DFT results

compound; space group; observed; method; result
CaFeSiO4; Pnma; density 3.43 g/cm³ (kirschsteinite); r2SCAN+U; "calculated density 3.57 g/cm³; formation energy ΔEcp relative to the most competing phases 4 meV atom⁻¹"
Hf3ZrO; No. 146; -; DFT-r2SCAN; "calculated density 11.58 g/cm³; formation energy ΔEcp relative to the most competing phases 1 meV atom⁻¹; energy of cohesion 6.72 eV atom⁻¹; Fermi-level density of states 0.24 per eV per atom"
ErMo2Al4; No. 139; -; DFT-r2SCAN; "calculated density 6.51 g/cm³; formation energy ΔEcp relative to the most competing phases 3 meV atom⁻¹; Fermi-level density of states 0.44 per eV per atom"
Ca2Pd2Sn; No. 15; -; DFT-r2SCAN; "calculated density 5.98 g/cm³; formation energy ΔEcp relative to the most competing phases -9 meV atom⁻¹; energy of cohesion 3.94 eV atom⁻¹; Fermi-level density of states 0.63 per eV per atom"